amorphous InGaZnO$_{4}$ quenched at 3 K/ps, O atom (bonded to 2 In, 1 Ga and 1 Zn; to 1 In, 1 Ga and 1 Zn without the defect; 2.65 Å from the defect) at an O vacancy holding one H (charge -1; as H on metal; the missing O was bonded to 1 In, 1 Ga and 2 Zn; nearest metals Ga at 1.2 Å, Ga at 1.7 Å, Ga at 2.8 Å, Zn at 3.0 Å and In at 3.3 Å)
functional: r2SCAN meta-GGA
remark: not checked against measurements; a learned potential made the glass; it may ionize in a larger cell; metals trap two of the electrons, and in HSE06 such forms are almost never as stable as charge +1; without the cell's charged background, about 0.2 eV higher per unit of positive charge; with the core hole its sign may differ
ΔE$_{B}$(O 1s, initial state) with respect to the pristine-film O average: 0.57 eV
initial-state contribution to the O 1s binding energy shift, referenced to the same atom with no defect present: 0.24 eV